DFT results

When Tl9SbTe6 [I4] is calculated with DFT-HSE06, the computed energy band gap is 0.74 eV. We ran DFT-HSE06 on MgGa2SnN4 [I-42m] and found that its computed energy band gap is 2.40 eV.